[SevenNet-0 (machine-learned potential)] CdSc₂HfO₆ (P-6m2) (remark: without LO-TO splitting): top zone-centre optical mode = 729 cm-1
[r²SCAN] CsSrSb (P6₃/mmc) (remark: without LO-TO splitting): top zone-centre optical mode = 106 cm-1
[r²SCAN+D3(BJ)] C₁₀H₁₆N₄O₄ (P2₁/c), under 2 GPa (remark: without LO-TO splitting): top zone-centre optical mode = 3252 cm-1
[rVV10] C₁₄H₃₀Cl₂N₄O₈ (P1), under 2 GPa (remark: without LO-TO splitting): top zone-centre optical mode = 3372 cm-1
[HSE] Co4Zn3Sn (I4/mmm) (remark: without LO-TO splitting): top zone-centre optical mode = 269 cm-1
[PET-OMat-S (machine-learned potential)] InAl2PSb2 (Cm) (remark: without LO-TO splitting): top zone-centre optical mode = 393 cm-1
[HSE06+D3] C₈H₄As₂ (P2₁/c) (remark: without LO-TO splitting): top zone-centre optical mode = 3208 cm-1
[SevenNet-0 (machine-learned potential)] Ta₂Ru₄NiPt (P4/mmm) (remark: without LO-TO splitting): top zone-centre optical mode = 204 cm-1
[rVV10] Pb₂GeCl₆ (R-3m) (remark: without LO-TO splitting): top zone-centre optical mode = 207 cm-1
[PET-MAD-S 1.6 (machine-learned potential)] Fr₂PdH₄ (I4/mmm) (remark: without LO-TO splitting): top zone-centre optical mode = 1923 cm-1
[PET-OMat-S (machine-learned potential)] ordered YHf₀.₅Zr₀.₅Rh₆ (I4/mmm) (remark: without LO-TO splitting): top zone-centre optical mode = 216 cm-1
[MACE-MPA-0 (machine-learned potential)] Zn2GeAs3 (Cm) (remark: without LO-TO splitting): top zone-centre optical mode = 257 cm-1